First-principles data

Rb2MgBrCl3 [Immm] was studied in r2SCAN+rVV10, where its zz component of the Rb electric-field-gradient tensor in its principal axis system equals -1.63 ×10²¹ V/m², its EFG asymmetry (Rb) equals 0.21, its size of the Rb NMR quadrupolar coupling CQ equals 5.25 MHz, its highest NQR transition frequency for Rb equals 2.64 MHz, its zz component of the Mg electric-field-gradient tensor in its principal axis system equals -0.59 ×10²¹ V/m² and its EFG asymmetry (Mg) equals 0.77.

Within r²SCAN, ScAuZn4 [P6/mmm] is found to have a reflectance (λ = 450 nm) of 55 %, a reflectance (λ = 550 nm) of 53 %, a reflectance (λ = 633 nm) of 60 % and a reflectance (λ = 650 nm) of 61 %.

Within r²SCAN, AlPd5Ta [P4/mmm] is found to have a formation enthalpy of -0.58 eV/atom.

Within r²SCAN, Mg6Y2Ca [P6/mmm] is found to have a nearest-neighbour Mg–Mg distance of 2.96 angstrom, a nearest-neighbour Ca–Ca distance of 3.43 angstrom and a nearest-neighbour Y–Y distance of 3.43 angstrom.

Within HSE, TlSrMnCl5 [C2/c] is found to have a magnitude of the largest Mn magnetic moment within atomic spheres of 4.36 μ_B.

Na3AlF6 [P21/c] was studied in r²SCAN, where its single-crystal elastic constant C46 equals -3.5 GPa.

NiSrGeSi2 [I4mm] was studied in r²SCAN, where its formation enthalpy equals -0.45 eV/atom.

Within r2SCAN+U, Co4Tb2Ba2O11 [P2] is found to have a total magnetic moment without the 4f contribution of 1.19 μB per formula unit, a non-4f contribution to the magnetisation of 0.061 T and a spin polarization P at EF (%, excl. 4f moments) of -6.